{"formula": "HfCoSi", "sg": "#62", "xc": "vdW-DF-C09", "remark": "doubtful: it includes the strain energy of another functional's geometry", "enthalpy of formation [eV/atom]": -0.91}
{"formula": "Mg3MnSn2Br18", "sg": "#2", "xc": "mBEEF", "remark": "doubtful: it includes the strain energy of another functional's geometry", "enthalpy of formation [eV/atom]": -1.03}
{"formula": "Sn2GeSiO8", "sg": "Imm2", "xc": "MS-PBEl", "remark": "doubtful: it includes the strain energy of another functional's geometry", "enthalpy of formation [eV/atom]": -1.74}
{"formula": "Hf3TaSiGe", "sg": "#39", "xc": "PBEsol", "enthalpy of formation [eV/atom]": -0.69}